Computed values

## MgBi2F12 (P-1), Cl substituting for F (site 4 of 6), 1 in 24
vdW-DF results
remark: doubtful: it includes the strain energy of another functional's geometry
substitution energy E_sub: 2.11 eV

## filled skutterudite BaRu4Sb12, Os substitutional on Ru, 1 out of 8
MS1 results
remark: doubtful: it includes the strain energy of another functional's geometry
substitution energy E_sub: 0.84 eV

## CuWO3F2 (P21/m), Ag substituting for Cu, 1 in 4
r²SCAN results
remark: doubtful
substitution energy E_sub: 1.51 eV

## KBi2NbO6 (#15), Ba substitutional on K, 1 out of 4
GGA-PBEsol results
remark: doubtful
substitution energy E_sub: -0.92 eV

## CaInAlF6 (#149), Na substitutional on Ca, 1 out of 6
SevenNet-l3i5 (machine-learned potential) results
substitution energy E_sub: 2.57 eV

## Sc4As3Te (#65), I substitutional on Te, 1 out of 4
PET-MAD-S 1.6 (machine-learned potential) results
substitution energy E_sub: 0.94 eV

## Ga5AlP4Sb2 (#25), Se substitutional on Sb, 1 out of 8
MACE-MPA-0 (machine-learned potential) results
substitution energy E_sub: -0.77 eV

## Mg2Sc3MnS8 (#166), Na substitutional on Mg, 1 out of 4
DFT-LDA results
remark: doubtful: it includes the strain energy of another functional's geometry
substitution energy E_sub: 0.97 eV

## In3Ga2AlSb6 (P-4m2), B substituting for Ga, 1 in 4
MACE-MPA-0+D3(BJ) (machine-learned potential) results
substitution energy E_sub: 1.70 eV

## TiSn3S4Te4 (Cm), I substituting for Te (site 1 of 3), 1 in 8
vdW-DF3-opt1 results
remark: doubtful: it includes the strain energy of another functional's geometry
substitution energy E_sub: -1.02 eV

## chalcopyrite CuGaSe2, Hg substitutional on Ga, 1 out of 8
GGA-PBEsol results
substitution energy E_sub: 1.23 eV

## eta-Ti3Cu3O, Fe substitutional on Cu (6-fold site), 1 out of 12
HSE results
remark: doubtful
substitution energy E_sub: -0.67 eV